Simulation summary

| formula | space group | functional | remark | highest-frequency Γ mode without LO–TO splitting [cm⁻¹] |
|---|---|---|---|---|
| BiRh3O6 | Cmmm | r2SCAN | without LO-TO splitting | 665 |
| AuBS2 | C2/c | r²SCAN+rVV10 | without LO-TO splitting | 809 |
| orthorhombic Ba2InSbTe5 | Pnma | r²SCAN+rVV10 | without LO-TO splitting | 189 |
| sidorenkite (Na3Mn(CO3)(PO4)) | - | r²SCAN+U | without LO-TO splitting | 1526 |